Calculated properties

Task: estimate the OFR2 result for NbMnRhAl (F4̄3m).
Answer: V/N 13.8 Å3/atom

Task: estimate the PBEsol result for TaZnAl₂ (I4̄m2).
Answer: formation energy from the elements -0.19 eV/atom

Task: estimate the HLE17 result for In5AuSb6 (C222).
Answer: calculated electronic band gap 0.00 eV

Task: estimate the PBEsol result for Cd3Be2Te5 (Imm2).
Answer: static relative permittivity 11.0